We ran r²SCAN on Ca2MnZn3Ge4 (P-4m2) and found that its average Bader volume of Ca is 14.4 Å³, its average Bader volume of Mn is 15.2 Å³, its average Bader volume of Zn is 16.6 Å³ and its average Bader volume of Ge is 24.4 Å³.
When TbPtSb (F-43m) is calculated with r²SCAN, the K_0 is 109 GPa.
We ran r²SCAN on La7Zn (Fm-3m) and found that its interband contribution to ε_2 at 3 eV is 7.0 and its interband contribution to ε_2 at 5 eV is 5.1.
We ran r²SCAN on ScFe6In6 (Immm) and found that its n(In 5p) per atom summed over filled states is 2.4 and its occupied In 5p band center relative to the Fermi level is -3.22 eV.
We ran r²SCAN on Mg7Zn (I4/mmm) and found that its main component V_zz of the EFG tensor at Zn is 0.90 ×10²¹ V/m², its (V_xx − V_yy)/V_zz at the Zn site is 0.00, its magnitude of e²qQ/h at the Zn site is 2.67 MHz and its maximum zinc nuclear quadrupole resonance (NQR) frequency is 0.800 MHz.
We ran r2SCAN+SOC on La2Ti3O9 (P21) and found that its r2SCAN E_g w/ SOC is 3.21 eV.
When RbGdMgTe3 (Cmcm) is calculated with r2SCAN+rVV10, the n(Rb 4p) per atom summed over filled states is 6.0, the occupied Rb 4p band centre relative to the VBM is -10.92 eV, the n(Gd 5d) per atom summed over filled states is 1.9, the n(Gd 4f) per atom summed over filled states is 7.1, the occupied Gd 4f band centre relative to the VBM is -5.04 eV and the n(Te 5s) per atom summed over filled states is 1.8.
When PdAuSn4 (P4/mmm) is calculated with r²SCAN, the n(Sn 5p) per atom summed over filled states is 2.5 and the occupied Sn 5p band center relative to the Fermi level is -3.65 eV.
We ran r2SCAN+rVV10 on NaU2O2Br6 (Immm) and found that its c-axis electron effective mass is 26 m_0 and its electron effective mass along b is 30 m_0.
We ran r²SCAN on Zn3InGa2 (C2/m) and found that its interband contribution to ε_2 at 0.5 eV is 174, its interband contribution to ε_2 at 0.75 eV is 111, its interband contribution to ε_2 at 1 eV is 75, its interband contribution to ε_2 at 1.25 eV is 60, its interband contribution to ε_2 at 1.5 eV is 47 and its interband contribution to ε_2 at 2 eV is 29.
When RbK2AgBr4 (Cmcm) is calculated with r2SCAN+rVV10, the average Bader volume of Rb is 30.4 Å³, the average Bader volume of K is 21.1 Å³, the average Bader volume of Ag is 24.3 Å³ and the average Bader volume of Br is 44.3 Å³.
We ran r²SCAN on LaTa(PO4)2(SO4) (Cc) and found that its n(P 3p) per atom summed over filled states is 1.0, its occupied P 3p band centre relative to the VBM is -4.99 eV, its n(S 3p) per atom summed over filled states is 1.2, its occupied S 3p band centre relative to the VBM is -6.80 eV, its n(O 2p) per atom summed over filled states is 4.9 and its occupied O 2p band centre relative to the VBM is -3.07 eV.
When CdTcF6 (R-3) is calculated with r²SCAN, the convex hull distance ΔE_hull is 0.0 meV per atom, the crystal binding energy relative to isolated atoms is 4.06 eV/atom and the theoretical density is 4.67 g/cc.
We ran r²SCAN on CaCu2F8 (I422) and found that its enthalpy of formation is -2.29 eV/atom.
When ErNiGa4 (Cmcm) is calculated with r²SCAN, the main component V_zz of the EFG tensor at Ni is -1.71 ×10²¹ V/m², the (V_xx − V_yy)/V_zz at the Ni site is 0.40, the magnitude of e²qQ/h at the Ni site is 6.71 MHz and the maximum nickel nuclear quadrupole resonance (NQR) frequency is 3.44 MHz.
When C10H12Br4CoN2 (P-1) is calculated with r2SCAN+rVV10, the magnetization is 0.091 T.
When MnSbS2 (R-3m) is calculated with r2SCAN+SOC, the MAE density is 0.39 MJ/m³, the magneto-crystalline anisotropy energy E_MCA is 0.21 meV per magnetic atom, the μ₀H_K is 1.8 T, the magnetic hardness parameter κ is 1.29, the upper limit of the energy product is 59 kJ/m³ and the net spin magnetization is 0.55 T.
When Sr3Fe2PtO9 (P-3m1) is calculated with r2SCAN+U, the density of states at the Fermi energy is 0.36 per eV per atom.
We ran r2SCAN+rVV10 on C12H12CuN4O4 (C2/c) and found that its main component V_zz of the EFG tensor at Cu is -12.6 ×10²¹ V/m², its (V_xx − V_yy)/V_zz at the Cu site is 0.04, its magnitude of e²qQ/h at the Cu site is 67.3 MHz and its maximum copper nuclear quadrupole resonance (NQR) frequency is 33.7 MHz.
When Mg2Ir5InB2 (P4/mbm) is calculated with r²SCAN, the mean ε2 over 800–2500 nm (interband only, no Drude term) is 23.
We ran r²SCAN on Ca2ScGaO (P4/mmm) and found that its n(O 2p) per atom summed over filled states is 5.2 and its occupied O 2p band center relative to the Fermi level is -5.78 eV.
We ran r2SCAN+rVV10 shifted to the HSE06 gap on C10H10N2O4 (P-1) and found that its photon energy hν at the 1 per micron onset of direct absorption is 4.02 eV, its calculated optical absorption onset relative to E_g is 0.08 eV, its photon energy hν at the 10 per micron onset of direct absorption is 4.02 eV, its coefficient of direct absorption for 589 nm light is 0.00 per μm and its ideal PCE at 0.5 μm absorber thickness (direct transitions only) is 0.0 %.
When Y8Ga3Te4S (R-3m) is calculated with r2SCAN+rVV10, the average net Bader charge per Y atom is 1.67 e, the average net Bader charge per Ga atom is -2.01 e, the average net Bader charge per Te atom is -1.43 e and the average net Bader charge per S atom is -1.60 e.
We ran r²SCAN on La3IrAl3Si2 (P-62m) and found that its magnitude of e²qQ/h at the Al site is 10.4 MHz, its maximum aluminum nuclear quadrupole resonance (NQR) frequency is 3.08 MHz, its main component V_zz of the EFG tensor at Si is -4.96 ×10²¹ V/m² and its (V_xx − V_yy)/V_zz at the Si site is 0.00.